First-principles data

rev-vdW-DF2 run on hexagonal TiMoS4 (titanium molybdenum sulfide) (No. 187), at 0.5 GPa finished: calculated E_gap = 0.0 eV
PBE+D3(BJ) run on InVSe4 (Pmn21), +1.6% biaxial strain in the (001) plane, other dimensions held finished: calculated E_gap = 0.0 eV